First-principles data

crystal; space group; system; method; vacancy formation energy of the most electronegative element [eV]; net moment change per monovacancy (ΔM_vac) [μB]
HfTiN2; R-3m; neutral missing N atom; r2SCAN; 3.35; 0.00